Simulation summary

AlCl3 adsorbed on Al-terminated Al3Ti(110) precovered with 3.6 CH3CH(CH3)O per nm², 1.4 nm² cell / rev-vdW-DF2 (remark: the layer rearranges into a higher form than its reference, and a lower one may exist; an adsorbed state may be short-lived) / minimum bond length from adsorbed-species aluminum to surface titanium: 2.69 Å / shortest Al(adsorbate)–Al(surface) bond length: 2.85 Å / minimum bond length from adsorbed-species chlorine to surface aluminum: 2.43 Å / r_max(Al–Cl), adsorbate-internal bonds: 2.38 Å